Computed values

At the PBEsol+DMFT level, PdPt3S4 [P42/m] shows a largest local d moment surviving at long times in the paramagnet of 0.000 μB and a maximum equal-time d-shell moment of 0.821 μB.
At the PBEsol+DMFT level, a sheet of MnS2 [P-3m1, No. 164] (3-layer stack) shows a largest local d moment surviving at long times in the paramagnet of 2.953 μB and a maximum equal-time d-shell moment of 3.218 μB.
According to PBEsol+DMFT, a neutral cobalt antisite on the copper site in CoCuScSn [F-43m, No. 216] (supercell of 32 atoms) has a largest local d moment surviving at long times in the paramagnet of 0.492 μB and a maximum equal-time d-shell moment of 1.437 μB.
According to PBEsol+DMFT, In2MgRh3 [Cmmm, No. 65] has a largest local d moment surviving at long times in the paramagnet of 0.050 μB, a maximum equal-time d-shell moment of 1.112 μB and a quasiparticle mass enhancement of 1.124.
At the PBEsol+DMFT level, the (101) facet of IrNiSn4 [P4/mmm, No. 123] (3.6 Å thick layer) shows a largest local d moment surviving at long times in the paramagnet of 0.049 μB, a maximum equal-time d-shell moment of 0.970 μB and a quasiparticle mass enhancement of 1.077.
According to PBEsol+DMFT, a neutral cobalt antisite on the nickel site (site 1 of 2) in CoNi6Pt [P-6m2, No. 187] (supercell of 24 atoms) has a largest local d moment surviving at long times in the paramagnet of 1.537 μB and a maximum equal-time d-shell moment of 1.858 μB.
At the PBEsol+DMFT level, a manganese dopant on a nickel site (site 2 of 3) in GeNi4Sb3Y2 [C222, No. 21] (sublattice concentration 1/12) shows a largest local d moment surviving at long times in the paramagnet of 2.918 μB and a maximum equal-time d-shell moment of 3.187 μB.
At the PBEsol+DMFT level, Co5CuPt2 [Cmmm, No. 65] shows a largest local d moment surviving at long times in the paramagnet of 0.992 μB, a maximum equal-time d-shell moment of 1.690 μB and a quasiparticle mass enhancement of 2.455.
At the PBEsol+DMFT level, Mg6NiO8 [Fm-3m, No. 225] shows a largest local d moment surviving at long times in the paramagnet of 0.042 μB and a maximum equal-time d-shell moment of 1.171 μB.
At the PBEsol+DMFT level, a sheet of MoS2Te2W [P2/m, No. 10] (2-layer stack) shows a largest local d moment surviving at long times in the paramagnet of 0.075 μB and a maximum equal-time d-shell moment of 1.751 μB.
At the PBEsol+DMFT level, a neutral magnesium vacancy (site 3 of 5) in Mg15Mn [P-6m2, No. 187] (supercell of 48 atoms) shows a largest local d moment surviving at long times in the paramagnet of 3.349 μB and a maximum equal-time d-shell moment of 3.463 μB.
According to PBEsol+DMFT, the (100) facet of CaF6Mn [C2/m, No. 12] (11.7 Å thick layer) has a largest local d moment surviving at long times in the paramagnet of 2.944 μB and a maximum equal-time d-shell moment of 3.095 μB.